First-principles data

DFT (LDA) predicts that Nb3WO8 [C222, #21] has a volume of 11.1 Å³/atom.
r2SCAN+D3(BJ) predicts that Mo3S4SeTe [Cm, #8] has a volume of 19.7 Å³/atom.
DFT-r2SCAN predicts that Ca3AsBr3 [Pm-3m, #221] has a volume of 29.8 Å³/atom.
MACE-MPA-0+D3(BJ) (machine-learned potential) gives CdIn4As4Se [R3m, #160] a volume of 28.8 Å³/atom.